According to rVV10, MgBeSn2As4 (I-4) has an average volume per atom of 26.0 Å^3/atom.
According to BEEF-vdW, TaNbPt2 (C2/m) (+1.6% biaxial strain in the (001) plane) has an average volume per atom of 16.9 Å^3/atom.
According to PET-OMat-S (machine-learned potential), TiZr$_{2}$MoN$_{4}$ (No. 156) has an average volume per atom of 11.2 Å^3/atom.
According to Stillinger-Weber (force field), Cd$_{3}$Hg$_{2}$Se$_{5}$ (No. 119) (under uniaxial strain of +1% in the [100] direction) has an average volume per atom of 28.0 Å^3/atom.